Within DFT (PBEsol), tetragonal CdZnO2 [P-4m2] is found to have a lowest zone-centre optic mode frequency (negative when imaginary) of 93.64 cm⁻¹.

Within r2SCAN meta-GGA, NaSr2SiI [P4mm] (+2% uniaxial strain along [001], other dimensions held) is found to have a lowest zone-centre optic mode frequency (negative when imaginary) of 45.42 cm⁻¹.

cubic Cs2PtBr6 [Fm-3m] (at the lattice parameters of Cs2PtCl6) was studied in DFT (PBEsol), where its lowest zone-centre optic mode frequency (negative when imaginary) equals 52.12 cm⁻¹ and its birefringence Δn (ne − no) equals 0.000.

Within DFT-LDA, hexagonal-diamond Ge [P63/mmc] (+1.2% biaxial strain in the (0001) plane) is found to have a lowest zone-centre optic mode frequency (negative when imaginary) of 53.91 cm⁻¹.

ZrN [P63/mmc] (-1% uniaxial strain along [0001]) was studied in r2SCAN meta-GGA, where its lowest zone-centre optic mode frequency (negative when imaginary) equals 178.6 cm⁻¹.

hexagonal MnZn4S5 [P63mc] was studied in SevenNet-0 (machine-learned potential), where its lowest zone-centre optic mode frequency (negative when imaginary) equals 21.68 cm⁻¹.

alpha-GeTe [R3m] (uniaxial [0001] strain of -1.2%) was studied in PET-MAD-S 1.6 (machine-learned potential), where its lowest zone-centre optic mode frequency (negative when imaginary) equals 106.8 cm⁻¹.

Ba2HfPbO6 [P4/mmm] (+3% biaxial strain in the (001) plane) was studied in PET-MAD-S 1.6+D3(BJ) (machine-learned potential), where its lowest zone-centre optic mode frequency (negative when imaginary) equals 36.16 cm⁻¹.

Within SevenNet-l3i5 (machine-learned potential), orthorhombic TiNbGa2 [Pmmm] (under biaxial strain of -1.5% in the (001) plane) is found to have a lowest zone-centre optic mode frequency (negative when imaginary) of 70.33 cm⁻¹.

Within GFN1-xTB (tight binding), GaB3N2P2 [Imm2] is found to have a lowest zone-centre optic mode frequency (negative when imaginary) of -66.64 cm⁻¹.

Within DFT (PBEsol), Hg2Ta2O7 [Fd-3m] is found to have a lowest zone-centre optic mode frequency (negative when imaginary) of 41.00 cm⁻¹.

zinc-blende ZnSe [F-43m] (under biaxial strain of +1% in the (111) plane) was studied in DFT (PBE), where its lowest zone-centre optic mode frequency (negative when imaginary) equals 188.7 cm⁻¹.